{"formula": "FeIrO4", "sg": "I41md, no. 109", "xc": "r2SCAN", "net magnetic moment μ [μB/atom]": 0.00}
{"formula": "V2Cr2C3", "sg": "Cmcm, no. 63", "xc": "r2SCAN", "remark": "the magnetic order is undecided", "net magnetic moment μ [μB/atom]": 0.00}